Calculated properties

Ru(0001)-(2×2) with 0.25 ML of O in hcp sites, I atom (bonded to Ti) of intact adsorbed TiI4, coverage 0.99 per nm² | RPBE ΔSCF on r2SCAN+rVV10 geometries (remark: its lab check passed, but had no case like this; partly dissociated, with a bond stretched by over 18%; at best metastable, as a reacted form is lower; a bond of the surface opens) | E_B(I 3d5/2) (E_F = 0, calibrated to one experimental line): 618.87 eV